Calculated properties

Q: What does the study of doping limits (r2SCAN, against HSE06's band edges) give for Ga$_{2}$Te$_{3}$ (Imm2)?
A: The p-type Fermi-level pinning energy above the valence-band maximum is -0.53 eV and the depth of the n-type pinning level below the bottom of the conduction band is 0.27 eV.

Q: What does the study of doping limits (r2SCAN, against HSE06's band edges) give for rock-salt PbTe (Fm-3m)?
A: The p-type Fermi-level pinning energy above the valence-band maximum is -0.18 eV and the depth of the n-type pinning level below the bottom of the conduction band is 0.077 eV.

Task: estimate the the study of doping limits (r2SCAN, against HSE06's band edges) result for Al$_{4}$CdAs$_{4}$S (Cm).
Answer: p-type Fermi-level pinning energy above the valence-band maximum 0.42 eV, depth of the n-type pinning level below the bottom of the conduction band 0.79 eV and larger of the n-type and p-type doping limits 0.79 eV

Task: estimate the the study of doping limits (r2SCAN, against HSE06's band edges) result for rhombohedral BaTiO3 (R3m).
Answer: p-type Fermi-level pinning energy above the valence-band maximum 1.06 eV, depth of the n-type pinning level below the bottom of the conduction band -0.58 eV and doping limit (lesser of n-type and p-type) -0.58 eV

Q: What does the study of doping limits (r2SCAN+rVV10, against HSE06's band edges) give for MgCu$_{2}$SiS$_{4}$ (I$\bar{4}$2m)?
A: The p-type Fermi-level pinning energy above the valence-band maximum is 0.15 eV, the depth of the n-type pinning level below the bottom of the conduction band is 1.91 eV and the doping limit (lesser of n-type and p-type) is 0.15 eV.

Q: What does the study of doping limits (r2SCAN, against HSE06's band edges) give for SnZnCu$_{2}$Te$_{3}$Se (P1)?
A: The p-type Fermi-level pinning energy above the valence-band maximum is -0.11 eV, the depth of the n-type pinning level below the bottom of the conduction band is 0.14 eV and the larger of the n-type and p-type doping limits is 0.14 eV.

Q: What does the study of doping limits (r2SCAN, against HSE06's band edges) give for InLa$_{3}$O$_{6}$ (R$\bar{3}$)?
A: The p-type Fermi-level pinning energy above the valence-band maximum is 1.02 eV and the depth of the n-type pinning level below the bottom of the conduction band is 0.93 eV.

Task: estimate the the study of doping limits (r2SCAN+rVV10, against HSE06's band edges) result for In$_{2}$TeSe (R3m).
Answer: p-type Fermi-level pinning energy above the valence-band maximum -0.60 eV